Calculated properties

compound & symmetry & case & method & r$_{min}$(P–O), charge state q = +1 [Å] & P off-site displacement, q = +1 [Å] & r$_{min}$(P–O), charge state q = -1 [Å] & P off-site displacement, q = -1 [Å] \\
\hline
ZrO2 & P42/nmc & P on Zr's site & HSE06 & 1.57 & 0.00 & 1.62 & 0.69 \\
HfO2 & Pca21 & P on Hf's site & HSE06 & 1.54 & 0.76 & 1.64 & 0.58 \\